Q: What does HSE06 on r2SCAN geometries give for the Te primary knock-on atom (PKA) in diantimony tritelluride (tetradymite structure, bonded to 3 Sb, 140-atom cell at 0 K, at r2SCAN+rVV10's lattice, kicked about 3° off [10-10], 64° from pointing at a bonded neighbour, on a line that passes 1.8 Å from the Sb atom 4.9 Å ahead, one trajectory after a recoil of 8.29 eV) (remark: not checked against measurements)?
A: The total formation energy of the relaxed residual defects is 2.95 eV.